DFT results

Formula & Symmetry & Case & Method & Result & measured \\
\hline
Y$_{4}$C$_{2}$Se & No. 166 & - & vdW-DF3-opt2 & total magnetic moment per atom 0.0 μB per atom & - \\
MgO & P63/mmc & temperature: 300 & Boltzmann equation in PET-MAD, on a structure that the potential relaxed and DFT didn't & mean phonon thermal conductivity κ$_{ph}$ at 300 K from the Peierls-Boltzmann equation with a learned interatomic potential 85.03 W/m·K; MLIP-BTE lattice thermal conductivity κ$_{L}$ in the best-conducting direction at 300 K 133.91 W/m·K; min. principal κ$_{L}$ (300 K, BTE, MLIP) 60.59 W/m·K; κ$_{L}$,max/κ$_{L}$,min at 300 K (MLIP, BTE) 2.21; directionally averaged lattice thermal conductivity κ$_{L}$ of the isotopically pure crystal at 300 K from the phonon BTE with an ML potential 91.80 W/m·K; MLIP-predicted mean relative line width of the phonon modes at 300 K from the Peierls-Boltzmann equation 0.70 % & MgO (Fm-3m): thermal conductivity 37.7 W/(m K) (298 K) \\
RuTcY & No. 46 & - & DFT (r2SCAN) & shear modulus G 37 GPa; modulus of elasticity 103 GPa & - \\
ScO & No. 194 & - & DFT (PBEsol) & mass density 4.68 g cm⁻³; decomposition energy (negative if stable) -6 meV/atom; total density of states (TDOS) at E$_{F}$ 0.21 per eV per atom & - \\
Ge$_{3}$Te$_{4}$ & No. 166 & - & r²SCAN+rVV10 & total magnetic moment per atom 0.0 μB per atom & - \\
NaSn2As2 & R-3m & - & r²SCAN+rVV10 & transport spin polarisation P$_{t}$ (negative for minority spin) 0.00 %; rms Fermi velocity 4.84 10⁵ m/s; smallest principal plasma frequency 1.97 eV; product of bulk resistivity and electron mean free path 33.9 10⁻¹⁶ Ω m²; ρλ along the best axis 28.4 10⁻¹⁶ Ω m²; resistivity scaling figure of merit ρ$_{0}$ × λ (worst axis) 55.2 10⁻¹⁶ Ω m² & - \\
W$_{2}$ScN$_{4}$ & No. 164 & spin-unpolarized & DFT (r2SCAN) & mass density 9.83 g cm⁻³; cohesive energy E$_{c}$ 6.34 eV per atom; total density of states (TDOS) at E$_{F}$ 0.212 per eV per atom & - \\
SiO$_{2}$ & No. 12 & - & DFT (r2SCAN) & mass density 2.79 g cm⁻³; decomposition energy (negative if stable) 292 meV/atom; cohesive energy E$_{c}$ 6.18 eV per atom & SiO2 (phase not stated): density 2.6 g/cm³ (not fused silica), cohesive energy 1857 kJ/mol (atomisation enthalpy) \\